Calculated properties

* V_O near the interface of SiO₂ on Si₀.₇₅Ge₀.₂₅(110), Si₀.₇₅Ge₀.₂₅ lattice-matched in plane to Si, within amorphous SiO₂ at 4.3 Å from interface 1, bonded neighbors of site: 2 Si, E_F − E_V(Si₀.₇₅Ge₀.₂₅) = 0, vs. molecular O₂: r2SCAN meta-GGA (remark: one site in one model; not checked against measurements) formation energy (charge +2) 9.36 eV, formation energy (charge +1) 8.49 eV, formation energy (charge 0) 5.59 eV
* a-In-Ga-Zn-O (In:Ga:Zn = 3:1:2) containing an O_i defect, where the defect of charge 0 is a peroxide species, first O coordinated to Zn at 1.99 Å and In at 2.29 and 2.36 Å, second to In at 2.15 and 2.48 Å: HSE06 hybrid DFT (remark: a learned potential made the glass; not checked against measurements, and a related check on crystals missed; one site in one model) transition level above valence band (0/-2) 1.37 eV
* (100) silicon with a 2×1 dimer reconstruction and every dimer atom singly H-terminated, etch step (*Si)2(*SiH)SiH + HCl(g) → (*Si)2SiHCl + *SiH2 (HCl breaking the Si-Si dimer bond; doped with P; P in place of a subsurface Si, two bonds from the site), computational cell spanning 1.18 nm² in the surface plane: transition-state theory on rev-vdW-DF2//r2SCAN+rVV10 (remark: r2SCAN+rVV10 missed its lab check on barriers; a state is metallic, and so sensitive to the k-mesh; for very heavy doping, and the dopant's effect is uncertain by about 0.1 eV) log10 of the rate constant of crossing the barrier in s⁻¹ (from the adsorbed state, 25 °C) -5.3, log10 of the rate constant of crossing the barrier in s⁻¹ (from the adsorbed state, 250 °C) 2.4
* conversion of adsorbed MoOCl₄ and adsorbed SiI₃ into adsorbed MoOCl₃ and adsorbed SiClI₃ on Si-terminated Mo₅Si₃(110): optB88-vdW//rev-vdW-DF2 (remark: this method puts whole depositions too far uphill; a bond is so stretched that an adsorbate may be little more than its pieces) reaction energy (each species adsorbed separately) -0.90 eV
* single tungsten adatom on the (110) surface of tantalum whose outermost layer is 25 at.% tungsten: RPBE (remark: not checked against measurements; the added element's arrangement is assumed) hopping diffusion barrier in the easiest direction 1.387 eV
* a-Si₃N₄ with 4.3 NH₂/nm² and 4.3 NH/nm², etch step (*N)2SiF2 + HF(g) + HF(g) → (*N)SiF3 + *NH + HF(g) (HF breaking the Si-N back bond, with a second HF as the proton's relay; once the site has reacted with 1 HF), cleavage of the 1.71 Å bond of the Si initially coordinated by F at 1.59 and 1.60 Å and N at 1.71 and 1.73 Å, cell area 1.16 nm²: r2SCAN+rVV10 (remark: its edge-sharing tetrahedra may be unusually reactive; one patch of a glass that a learned potential made; one site of one small amorphous model; the surface is metastable, as it has a lower form) highest occupied level of the slab (after the step, with any gaseous product gone, relative to vacuum) -5.07 eV, lowest unoccupied level of the slab (after the step, with any gaseous product gone, relative to vacuum) -1.16 eV, change in the cell's outward dipole (after the step, with any gaseous product gone, from the surface before the step) -0.06 e Å
* aqueous Ge–Si hydrolysis (cluster: Ge(OH)₃-SiH₃, model for: SiGe, reagent: H2O, assisting species: H₃PO₄), direct mechanism with no adduct intermediate, 3 additional explicit waters, etchant concentration 1 mol/L: r2SCAN-D4/SMD//B3LYP-D4 (remark: this method missed its lab check; the change with temperature is unreliable; ωB97M-V's barriers for Ge and SiGe are far above those from measured etch rates) log10 of the Eyring rate per bond in s⁻¹ (80 °C, 1 mol/L of etchant) -13.9, log10 of the Eyring rate per bond in s⁻¹ (160 °C, 1 mol/L of etchant) -10.8
* t-phase HfO₂ (P42/nmc) with 6.25% Ba (cation-site basis) and 3.12% compensating O vacancies (O-site basis), epitaxially strained to the (111) plane of the polar phase at +2% biaxial strain, in its own lowest-energy orientation, single Hf₃₀Ba₂O₆₂ SQS: r2SCAN+rVV10 (remark: this method missed its lab check; the tetragonal cell is distorted, and is tetragonal only on average) energy relative to the polar Pca21 film 11.8 meV per formula unit
* amorphous In-Ga-Zn oxide (In:Ga:Zn = 4:1:1), In atom (bonded to 6 O; 3.83 Å from the defect) at an O vacancy holding one H (charge -1; as H on metal; the missing O was bonded to 2 In, 1 Ga and 1 Zn; nearest metals Zn at 2.0 Å, In at 2.2 Å, In at 2.3 Å, Ga at 2.5 Å and Ga at 3.3 Å): LAK on r2SCAN geometries (remark: such values missed their lab check, which had only other elements; a learned potential made the glass; it may ionize in a larger cell; metals trap two of the electrons, and in HSE06 such forms are almost never as stable as charge +1) quadrupole coupling C_Q of ¹¹⁵In 167 MHz
* bare Ru(0001), band of the rock of CH3 bonded to N (the 2nd highest in wavenumber of 3 such; one mode per cell) at the reacting site after the step SiMe3* → SiMe2* + Me* (earlier: SiMe3(NMe2) dissociates at its bond to NMe2), 1.0 nm² cell: r2SCAN+rVV10 (remark: such values missed their lab check in r2SCAN+rVV10; the product may have lower forms) harmonic wavenumber 1113 cm-1, harmonic wavenumber with D in place of H 911 cm-1
* vitreous Ga₂O₃, reaction Ga-O + NH3 → Ga-NH2 + H-O of one molecule with one Ga-O bond, one bond chosen as representative, 1.84 Å long, coordination 4 O at the attacked Ga and 3 Ga at the leaving O, angles to the bond at that O 114° and 114°: r2SCAN+rVV10 (remark: barely checked against measurements; a learned potential made the glass; other bonds change too; probably about 0.2 eV too low, to judge by coupled cluster on molecules; the search is unsure in glasses with a metal; includes the molecule's move from another atom, where it may react more easily; the attacked bond doesn't fully break) activation barrier (from the molecule's lowest state beside the bond) 2.20 eV
* initially bare GaN(10-10), after adsorbing 6.1 H per nm², 0.99 nm² cell: r2SCAN+rVV10 mean Bader charge (added H bonded to 1 N) 0.37 e, mean H-N bond length (added H bonded to 1 N) 1.020 Å
* bare GaAs(110) slab, etch step PF3(g) → F (on 1 Ga) + PF2 (on 1 As) (PF3 breaking its P-F bond), computational cell spanning 1.35 nm² in the surface plane: rev-vdW-DF2//r2SCAN+rVV10 (remark: not checked against measurements) activation barrier (from the adsorbed state) 0.56 eV, transition-state energy (relative to the separated reactants) 0.22 eV, reverse barrier 0.33 eV, overall barrier (largest rise from any state to a later one) 0.56 eV
* diamond-cubic germanium, vanadium at an interstitial site, at the experimental lattice, charge +1, S = 2, approximate Td symmetry: HSE06 hybrid DFT (remark: a mean over unlike nuclei or directions) net spin on all the Ge atoms 0.91 electrons, net spin on all the V atoms 3.09 electrons
* thermal ALD of platinum on Pt(111) with Pt(CH₂CHCH₂)₂ as the precursor and 1,3-cyclohexadiene as the co-reactant, doses: 10 Pa for 2 s then 100 Pa for 10 s, with 5 s purges, chd: 1,3-cyclohexadiene: a mean-field microkinetic model on optB88-vdW//rev-vdW-DF2 (worse than guessing on published processes) (remark: this model missed its lab check; the precursor already loosens a ligand as it lands; the model has no sink for the precursor's carbon, so any that stays limits growth; unlimited, CVD-like growth from an endless supply of gas, with solid C favoured) net Pt growth per cycle (100 °C) 94 atoms/nm²
* SiO₂ (silica) in P4₁2₁2, no. 92, low-cristobalite structure, sheared along [100] on the (010) plane, other five stress components relaxed: DFT (PBEsol) true shear stress (at 1.4% shear strain) 0.36 GPa, true shear stress (at 3.5% shear strain) 0.91 GPa, true shear stress (at 7% shear strain) 1.80 GPa, true shear stress (at 10.5% shear strain) 2.67 GPa, true shear stress (at 14% shear strain) 3.51 GPa, true shear stress (at 17.5% shear strain) 4.33 GPa
* BN in F-43m, C on B's site next to Mg on B's site, charge +1, spin 1/2, about Cs symmetry, nucleus: N with 4 B at 1.56 to 1.57 Å, 2.33 Å from the atom with the most spin, mean of 2 alike: HSE06 hybrid DFT net p spin on the atom (in its PAW sphere) 0.059 electrons
* 4H-silicon carbide, (Be_Si + F_C) complex, ground-state structure at each charge state q: r2SCAN meta-GGA (remark: not checked against measurements) lowest principal value of the elastic dipole (positive if it expands the crystal) (charge -1, Fermi level at the valence band top) -11.9 eV, middle principal value of the elastic dipole (positive if it expands the crystal) (charge -1, Fermi level at the valence band top) 5.2 eV, highest principal value of the elastic dipole (positive if it expands the crystal) (charge -1, Fermi level at the valence band top) 16.7 eV
* m-zirconia, Ir_Zr, charge +3, spin 2, about C1 symmetry, nucleus: O with 1 Ir at 1.92 Å and 2 Zr at 2.15 to 2.16 Å, 1.92 Å from the atom with the most spin: r2SCAN on HSE06 geometries quadrupole coupling eQVzz/h of ¹⁷O -4.73 MHz, net spin on the atom (in its Voronoi cell) 0.153 electrons
* clean GaAs(001)-c(4×4)β, strained by +3.0% in its plane, neutral Sb atom on As's site, 1.35 nm² cell: HSE06-D3(BJ)//r2SCAN+rVV10 (remark: r2SCAN+rVV10 missed its lab check) segregation energy from the eighth atomic layer to the top atomic layer (negative if favourable) -0.67 eV, segregation energy from the eighth atomic layer to the second atomic layer (a fourfold site next to two anions) (negative if favourable) -0.30 eV, segregation energy from the eighth atomic layer to the second atomic layer (a threefold site next to one anion) (negative if favourable) -0.39 eV, segregation energy from the eighth atomic layer to the fourth atomic layer (negative if favourable) -0.19 eV, segregation energy from the eighth atomic layer to the sixth atomic layer (negative if favourable) 0.04 eV
* cubic zinc-blende AlN with 2.08% of the cations substituted by Li and 4.17% by Hf, cell and ions relaxed to zero stress, single Al₄₅Hf₂LiN₄₈ SQS cell: HSE06 on r2SCAN+rVV10 geometries (remark: this method missed its lab check) calculated band gap (counting any defect levels) 3.06 eV
* Pd₂Si (palladium silicide) in P6̄2m, no. 189, Ni_Si, lowest-energy inequivalent site, rich limits bounded by the elemental phases or spontaneous vacancy formation, competing compounds not considered: RPBE on r2SCAN geometries (remark: not checked against measurements) solution energy (Pd-rich, Ni from bulk Ni) -0.10 eV, solution energy (Si-rich, Ni from bulk Ni) 1.88 eV
* the aqueous cleavage of the Si-Si bond of Si(SiH3)(SnH3)(OH)-SiH3 (a cluster model of SiGeSn) by HF2⁻, 3 further explicit waters, etchant at 1 mol/L, associative path: PBE0-D3(BJ)/SMD//B3LYP-D4 (remark: this method missed its lab check; the change with temperature is unreliable) log10 of the Eyring rate per bond in s⁻¹ (80 °C, 1 mol/L of etchant) 0.0
* amorphous In-Ga-Zn oxide (In:Ga:Zn = 2:3:1), O atom (bonded to 2 In and 1 Zn; to 2 In, 1 Ga and 1 Zn without the defect; 2.78 Å from the defect) at interstitial H (charge -1; as a hydroxyl; nearest metals In at 2.6 Å, Ga at 2.6 Å, In at 2.7 Å, Ga at 2.8 Å and In at 2.8 Å): r2SCAN meta-GGA (remark: not checked against measurements; a learned potential made the glass; metals trap two of the electrons, and in HSE06 such forms are almost never as stable as charge +1; includes a lasting rearrangement of the glass; without the cell's charged background, about 0.2 eV higher per unit of positive charge; with the core hole its sign may differ) initial-state O 1s binding-energy shift (relative to its element's mean in the defect-free film) -0.98 eV, initial-state O 1s binding-energy shift (relative to the same atom without the defect) -0.52 eV